{"compound": "Mn1 Ni1", "space_group": "R3̄m", "method": "r²SCAN", "N(E) within ~0.2 eV of EF [states/eV per atom]": 1.201, "average vF [10⁵ m/s]": 2.145, "near-EF spin polarization [%]": -50.22, "largest local magnetic moment (spin contribution) [Bohr magnetons]": 3.419}
{"compound": "Hg2GeSiAs4", "space_group": "I-42m", "system": "on the lattice of Cd2GeSiAs4", "method": "r²SCAN", "N(E) within ~0.2 eV of EF [states/eV per atom]": 0.147}
{"compound": "Ag1 Mg2 Y3", "space_group": "P4/mmm", "system": "on the lattice of Mg2Sc3Ag", "method": "WC", "N(E) within ~0.2 eV of EF [states/eV per atom]": 0.892}
{"compound": "Ir4 Sr1 Y1", "space_group": "F4̄3m", "method": "r²SCAN", "N(E) within ~0.2 eV of EF [states/eV per atom]": 0.881, "G_VRH [GPa]": 64.22, "Young's modulus (Voigt–Reuss–Hill average) [GPa]": 172.9, "elastic tensor component C11 [GPa]": 257.4, "elastic tensor component C12 [GPa]": 152.1, "elastic tensor component C44 [GPa]": 73.35}